ThCa2S4 (space group No. 65) by GGA-PBEsol → static k value 12
Ba4SbCl5 (space group No. 71) by r2SCAN meta-GGA → static k value 9
ordered LaBr2I0.5Cl0.5 (space group No. 38), under 4 GPa by GGA-PBEsol → static k value 10
ordered Mg0.4Zn0.2Cd0.4S (space group No. 44) by r2SCAN meta-GGA → static k value 8
SrCaIn4O8 (space group F-43m), on the lattice of SrCaSc4O8 by r2SCAN meta-GGA → static k value 8
Al2SSe2 (space group No. 8) by GGA-PBEsol (remark: doubtful) → static k value 9
KN3 (space group R-3m), +6.75% shear strain between [1-100] and [11-20] by GGA-PBEsol → static k value 5 [measured: unstrained KN3 (I4/mcm): static permittivity = 6.9]
HfRb2Br4I2 (space group No. 12), uniaxial strain ε = +2.4% along [010] by GGA-PBEsol → static k value 8
ZrBaN2O8 (space group No. 164) by GGA-PBEsol → static k value 17
CuBC4N4 (space group P-43m), -0.8% biaxial strain in the (001) plane by r2SCAN meta-GGA → static k value 3
Sc2InAlN4 (space group R3m) by r2SCAN meta-GGA → static k value 36
BaLaBS4 (space group C2/m) by r2SCAN meta-GGA → static k value 14